First-principles data

Calculations on the reaction Ru(EtCp)(NC4H4) → Ru(EtCp)* + NC4H4* (Ru(EtCp)(NC4H4) = (ethylcyclopentadienyl)(pyrrolyl)ruthenium) on Ru (0001), bare (lateral cell area 1.01 nm², under 10 Pa of gas) with transition-state theory on optB88-vdW//r²SCAN+rVV10 (remark: r2SCAN+rVV10 missed its lab check on sticking probabilities; a higher saddle may lie on the way; crowded by its periodic images; the adsorbed molecule has a nearly broken bond; the product can fall back, so it assumes a further step that takes 1 s) yield a log10 of the net rate per site in s⁻¹ at 150 °C, for this reaction in the absence of competing ones of -3.0, a log10 of the net rate per site in s⁻¹ at 250 °C, for this reaction in the absence of competing ones of -2.2, a log10 of the net rate per site in s⁻¹ at 350 °C, for this reaction in the absence of competing ones of -1.6 and a log10 of the net rate per site in s⁻¹ at 450 °C, for this reaction in the absence of competing ones of -1.2.
With transition-state theory on optB88-vdW//r²SCAN+rVV10, we obtain for the reaction Ru(PhEt)(Et-chd·H)* + H2 → RuH(PhEt)(Et-chd·H)* + H* (with that H on an atom that held the fragment) on amorphous Al2O3 slab with a coverage of 7.2 OH nm⁻², holding the O-Ru(PhEt)(Et-chd·H)* complex from addition of Ru(PhEt)(Et-chd) to O-H* (lateral cell area 1.11 nm², under 10 Pa of gas) (remark: not checked against measurements; a by-product's leaving isn't counted; a lower path may exist; a product has no bond to the surface, and might desorb; one patch of a glass that a learned potential made; other bonds change too; the adsorbed and transition states count from slightly different forms of the surface; the product can fall back, so it assumes a further step that takes 1 s; the reference surface relaxed to a lower form; the slab has a lower form; the surface rearranged as it relaxed; with estimated vibrations) a log10 of the net rate per site in s⁻¹ at 150 °C, for this reaction in the absence of competing ones of -5.5, a log10 of the net rate per site in s⁻¹ at 250 °C, for this reaction in the absence of competing ones of -3.7, a log10 of the net rate per site in s⁻¹ at 350 °C, for this reaction in the absence of competing ones of -2.6 and a log10 of the net rate per site in s⁻¹ at 450 °C, for this reaction in the absence of competing ones of -3.1.